First-principles data

Calculations on one Cl2 molecule in amorphous SiOC (9 at.% C, no H, modeled as Si42C10O64) (diffusion bottleneck of a single cell, in an Si9O9 ring, centered 2.43 Å from the closest atom of the guest-free glass, closest contact d(Cl–O) = 2.63 Å) with r2SCAN+rVV10 (remark: not checked against measurements; the glass is a bond-switching model; for the intact gas, which may also react with the glass) yield a barrier to permeation (highest point of the easiest path through the glass, relative to the free gas) of 0.65 eV, a barrier to diffusion (highest point of the easiest path through the glass, relative to the lowest site) of 1.25 eV and a zero-point correction to the barrier to permeation of 0.04 eV.

With r2SCAN on r2SCAN+rVV10 geometries, we obtain for one H2O molecule in BPSG with an atomic ratio B:P:Si = 3:2:14 (modeled as Si28B6P4O75) (remark: not checked against measurements; the glass is a bond-switching model; in some cells a lower path may be missing) a barrier to permeation (highest point of the easiest path through the glass, relative to the free gas, median over 5 cells) of 0.20 eV and a barrier to diffusion (highest point of the easiest path through the glass, relative to the lowest site, median over 5 cells) of 0.84 eV.

With PBE0-D3(BJ) on r2SCAN+rVV10 geometries, we obtain for one HCl molecule in OSG (SiCOH) with one methyl group per Si atom (modeled as Si22C22O33H66) (at the limiting aperture of a single model cell, centered 1.94 Å from the closest atom of the undeformed glass, with a nearest contact of 1.60 Å from diffusant H to network O) (remark: not checked against measurements; the glass is a bond-switching model; a lower path may be missing) a barrier to permeation (highest point of the easiest path through the glass, relative to the free gas) of 0.35 eV and a barrier to diffusion (highest point of the easiest path through the glass, relative to the lowest site) of 0.68 eV.

Calculations on one H2O molecule in densified a-SiO2 (diffusion bottleneck of a single cell, in an Si6O6 ring, centered 2.13 Å from the closest atom of the guest-free glass, closest contact d(H–O) = 1.92 Å) with PBE0-D3(BJ) on r2SCAN+rVV10 geometries (remark: not checked against measurements; the glass is a bond-switching model) yield a barrier to permeation (highest point of the easiest path through the glass, relative to the free gas) of 1.25 eV and a barrier to diffusion (highest point of the easiest path through the glass, relative to the lowest site) of 1.49 eV.

With rev-vdW-DF2 on r2SCAN+rVV10 geometries, we obtain for one Xe atom in phosphosilicate glass with one P to eight Si (modelled as Si32P4O74) (at one cell's bottleneck, centred 2.83 Å from the nearest atom of the undisturbed glass, closest contact Xe to O 3.06 Å) (remark: not checked against measurements; the glass is a bond-switching model; bonds of the glass change; the gas only turns or shifts at the saddle; counted from a lower form of the glass) a barrier to permeation (highest point of the easiest path through the glass, relative to the free gas) of 1.88 eV and a barrier to diffusion (highest point of the easiest path through the glass, relative to the lowest site) of 1.90 eV.

With r2SCAN+rVV10, we obtain for one NO molecule in amorphous-phase Si4O5N2 (site: one cell's bottleneck, ring: 8 Si, 3 N, 5 O, center to nearest atom of undisturbed glass: 1.97 Å, shortest contact: O–O 2.41 Å) (remark: not checked against measurements; a learned potential made the glass; the search can miss sites where the gas takes an electron or reacts) a barrier to permeation (highest point of the easiest path through the glass, relative to the free gas) of 0.72 eV and a zero-point correction to the barrier to permeation of 0.05 eV.

Calculations on one Kr atom in hydrogenated a-SiCN containing 21 atom % H (Si46N32C26H28 supercell) (at the limiting constriction of one cell, ringed by 11 Si, 5 C and 6 N atoms, centre 1.73 Å from the nearest atom of the unperturbed matrix, nearest contact Kr–H at 2.34 Å) with r2SCAN on r2SCAN+rVV10 geometries (remark: not checked against measurements; the glass is a bond-switching model) yield a barrier to permeation (highest point of the easiest path through the glass, relative to the free gas) of 1.44 eV.

With PBE0-D3(BJ) on r2SCAN+rVV10 geometries, we obtain for one CO molecule in hydrogenated a-SiCN containing 39 atom % H (Si36N22C28H54 supercell) (at the limiting constriction of one cell, ringed by 13 Si, 10 C and 3 N atoms, centre 1.81 Å from the nearest atom of the unperturbed matrix, nearest contact O–H at 2.27 Å) (remark: not checked against measurements; the glass is a bond-switching model; for the intact gas, which may also react with the glass) a barrier to permeation (highest point of the easiest path through the glass, relative to the free gas) of 0.39 eV and a barrier to diffusion (highest point of the easiest path through the glass, relative to the lowest site) of 0.72 eV.

With rev-vdW-DF2 on r2SCAN+rVV10 geometries, we obtain for one Ar atom in a-SiOCN (11 at.% H, Si40O40N18C10H14 supercell) (passing through a ring of 7 Si, 2 N and 5 O at one periodic cell's bottleneck, centred 1.81 Å from the nearest atom of the undisturbed structure, closest contact 2.50 Å between Ar of the gas and O of the glass) (remark: not checked against measurements; the glass is a bond-switching model) a barrier to permeation (highest point of the easiest path through the glass, relative to the free gas) of 2.74 eV and a barrier to diffusion (highest point of the easiest path through the glass, relative to the lowest site) of 3.01 eV.

With r2SCAN on r2SCAN+rVV10 geometries, we obtain for one HCl molecule in fluorine-doped silicate glass (SiOF) with 7 at% F (Si36F8O68 supercell) (at the limiting aperture of a single model cell, centered 2.53 Å from the closest atom of the undeformed glass, with a nearest contact of 1.75 Å from diffusant H to network F) (remark: not checked against measurements; the glass is a bond-switching model) a barrier to permeation (highest point of the easiest path through the glass, relative to the free gas) of 0.50 eV and a barrier to diffusion (highest point of the easiest path through the glass, relative to the lowest site) of 0.67 eV.

With r2SCAN on r2SCAN+rVV10 geometries, we obtain for one H2O molecule in amorphous-phase Ta2O5 (remark: not checked against measurements; a learned potential made the glass; for the intact gas, which may also react with the glass; in some cells a lower path may be missing, or the top is approximate, as no saddle converged, or the gas reacts beyond the saddle, or one of the path's saddles is unconfirmed, so the barrier may be too low) a barrier to permeation (highest point of the easiest path through the glass, relative to the free gas, median over 5 cells) of 1.20 eV and a barrier to diffusion (highest point of the easiest path through the glass, relative to the lowest site, median over 5 cells) of 2.02 eV.

With r2SCAN on r2SCAN+rVV10 geometries, we obtain for one Ar atom in hydrogenated silicon nitride glass (SiN:H, H atomic fraction 20%) represented by Si44N62H26 (at the diffusion-path bottleneck for a single cell, surrounding ring of 8 Si and 8 N, nearest atom of the undisturbed glass 1.36 Å from the centre, closest gas–glass pair Ar–H at 2.22 Å) (remark: not checked against measurements; the glass is a bond-switching model) a barrier to permeation (highest point of the easiest path through the glass, relative to the free gas) of 2.89 eV and a barrier to diffusion (highest point of the easiest path through the glass, relative to the lowest site) of 2.42 eV.

With rev-vdW-DF2 on r2SCAN+rVV10 geometries, we obtain for one Ar atom in organosilicate glass (SiCOH) with CH2 as a quarter of its bridges (modelled as Si32C16O48H32) (at one cell's bottleneck, in a ring of 10 Si, 3 C and 7 O atoms, centred 1.68 Å from the nearest atom of the undisturbed glass, closest contact Ar to H 2.31 Å) (remark: not checked against measurements; the glass is a bond-switching model) a barrier to permeation (highest point of the easiest path through the glass, relative to the free gas) of 1.21 eV and a barrier to diffusion (highest point of the easiest path through the glass, relative to the lowest site) of 1.47 eV.

Calculations on one Ar atom in amorphous Al2SiO5 (at one cell's bottleneck, in a ring of 5 Al, 2 Si and 7 O atoms, centred 1.48 Å from the nearest atom of the undisturbed glass, closest contact Ar to O 2.46 Å) with r2SCAN on r2SCAN+rVV10 geometries (remark: not checked against measurements; a learned potential made the glass; bonds of the glass change) yield a barrier to permeation (highest point of the easiest path through the glass, relative to the free gas) of 2.80 eV.

With r2SCAN on r2SCAN+rVV10 geometries, we obtain for one CH4 molecule in amorphous SiO2 (OH/Si = 1/6, modeled as Si36O75H6) (remark: not checked against measurements; the glass is a bond-switching model; in some cells counted from a lower form of the glass, or a lower path may be missing) a barrier to permeation (highest point of the easiest path through the glass, relative to the free gas, median over 5 cells) of 1.15 eV and a barrier to diffusion (highest point of the easiest path through the glass, relative to the lowest site, median over 5 cells) of 1.16 eV.

With rev-vdW-DF2 on r2SCAN+rVV10 geometries, we obtain for one Xe atom in a-BN (sp²) (bottleneck of one cell, ring atoms: 7 B and 7 N, center to nearest atom of unperturbed glass: 1.55 Å, shortest contact: 2.44 Å for Xe–B) (remark: not checked against measurements; the glass is a bond-switching model; bonds of the glass change) a barrier to permeation (highest point of the easiest path through the glass, relative to the free gas) of 5.97 eV and a barrier to diffusion (highest point of the easiest path through the glass, relative to the lowest site) of 6.14 eV.